[r²SCAN] BaAgInGe2 (I-4m2): density = 6.82 g/cm³
[r²SCAN+rVV10] CuAuTe2 (#12) (remark: elastically unstable): density = 8.98 g/cm³
[r²SCAN+rVV10] Mo3Se2S4 (#156): density = 5.44 g/cm³
[r²SCAN] Y2HfCo9 (#166): density = 8.72 g/cm³
[r²SCAN] Y4NiRh (#15) (remark: elastically unstable): density = 5.74 g/cm³
[r²SCAN] Ca3TaO6 (#12): density = 4.83 g/cm³
[r²SCAN] Ba2SrPd4Sn3 (#115): density = 7.32 g/cm³
[r²SCAN] Ca3RhZn8 (#160): density = 5.91 g/cm³